First-principles data

Within GGA-PBEsol, trigonal Sn₇Si₂C₃ in P3m1 (at 4 gigapascals) is found to have a V/N of 19 A^3/atom. MoCo5Pt6 in Immm (at 6 GPa) was studied in r2SCAN meta-GGA (remark: doubtful), where its DOS within ~0.4 eV of EF equals 0.731 states/eV per atom, its spin polarisation of the electronic states near the Fermi level equals -43.41 % and its highest spin magnetic moment among all atomic sites equals 2.081 μB. orthorhombic Y₂ScInN₄ in Pmmm was studied in HSE06 hybrid DFT, where its V/N equals 13 A^3/atom. Within PET-OMAD-S (machine-learned potential), orthorhombic barium metasilicate ((001) in-plane biaxial strain of -2.4%) is found to have a V/N of 16 A^3/atom. hexagonal CrAs₂ (chromium diarsenide) in P6₃/mmc was studied in GGA-PBEsol, where its lowest q = 0 optical phonon frequency ν_opt (minus sign if imaginary) equals 65.16 cm-1. Within GGA-PBEsol, monoclinic In₃AsS₃ in Cm (-2.25% (010) biaxial strain, out-of-plane dimension fixed) is found to have a strain energy Es of 7.002 meV per atom and an average in-plane stress (tensile positive) of -1.589 GPa. hexagonal Hf₄AuGeC₂ in P6̄m2 ((0001) in-plane biaxial strain of +3%) was studied in r²SCAN+SOC, where its DOS within ~0.2 eV of EF equals 0.429 states/eV per atom, its strain energy Es equals 26.17 meV per atom and its average in-plane stress (tensile positive) equals 8.215 GPa. chalcopyrite magnesium silicon diphosphide in I4̄2d ([110] axis strained uniaxially by -1.5%) was studied in B1WC, where its calculated Eg (direct) equals 2.113 eV. In experiments on unstrained MgSiP2 (chalcopyrite, I-42d), the band gap is 2.03 eV (298 K, pseudodirect, E perpendicular to c, photoconductivity). Within PET-OMat-S+D3(BJ) (machine-learned potential), C16H22O8 in P-1 (at 1 GPa) is found to have a lowest q = 0 optical phonon frequency ν_opt (minus sign if imaginary) of -25.66 cm-1. Within PET-OMat-S (machine-learned potential), monoclinic Mg₄AuCu₂Al in C2/m (shear strain of +1.5% between the [100] and [010] directions) (remark: doubtful) is found to have a strain energy Es of 0.369 meV per atom and a shear stress of 0.460 GPa. cubic Rb₃N in Pm3̄m was studied in r2SCAN meta-GGA, where its calculated energy gap equals 0.0 eV. tetragonal EuNiSi₃ in I4mm was studied in GGA-PBEsol, where its V/N equals 16 A^3/atom. tetragonal K₂CAs₂ in I4/mmm was studied in GGA-PBEsol (remark: doubtful), where its cell parameter along the c axis equals 9.331 Å. monoclinic C₆H₂F₄O₂ in P2₁/c ((010) in-plane biaxial strain of +3%) was studied in DFT-LDA, where its average electron effective mass equals 0.74 mₑ. Within GGA-PBEsol, Cd2Mg2SSe3 in P3m1 is found to have a reciprocal of the direction-averaged inverse hole effective mass of 0.385 mₑ, a GH of 15.27 GPa, a Young's modulus (Voigt–Reuss–Hill average) of 41.74 GPa, a C11 of 74.12 GPa and a C12 of 44.87 GPa. Within LAK, trigonal Pt₃S₂Se₂Te₂ in P3m1 ([112̄0] axis strained by +3%, remaining dimensions unchanged) (remark: doubtful: the k-mesh, or the interpolation on it, may be too coarse) is found to have a DOS within ~0.2 eV of EF of 0.199 states/eV per atom.